Simulation summary

| Formula | Symmetry | Method | Remark | Alloy formation enthalpy from the P21/c parent compounds PdSnSe<sub>4</sub> and PdSnTe<sub>4</sub> [meV per atom] |
|---|---|---|---|---|
| PdSnTeSe3 | P21 | PET-MAD-S 1.6 (machine-learned potential) | doubtful: the cell and its end members may not have kept one structure | -11.46 |